[transition-state theory on ωB97M-V//r²SCAN+rVV10] amorphous SiO2 with 4.1 OH per nm², reaction O-[C3H9Si]* + ZrCl4 → O-ZrCl3* + [C3H9Si]Cl at a full inhibitor layer of (dimethylamino)trimethylsilane (bound by SiMe3(NMe2) + H* → SiC3H9* + C2H7N; 2.8 per nm²), less one molecule per cell,, 1.45 nm² cell, gas at 10 Pa (remark: not checked against measurements; one patch of a glass that a learned potential made; the slab has a lower form; with estimated vibrations): lg(r_net / s⁻¹) per site, competing pathways excluded, T = 150 °C = -5.8, lg(r_net / s⁻¹) per site, competing pathways excluded, T = 250 °C = -4.7, lg(r_net / s⁻¹) per site, competing pathways excluded, T = 350 °C = -4.0